First-principles data

formula  case  method  remark  non-dissociative adsorption energy (negative if bound) [eV]
methylated a-SiO₂ (SiOCH model) with 2.8 Si-CH₃ and 1.4 OH per nm²  1-hexene adsorbed, 1.45 nm² cell  optB88-vdW//r2SCAN+rVV10  not checked against measurements; one patch of a glass that a learned potential made; the slab may have a lower form  -0.86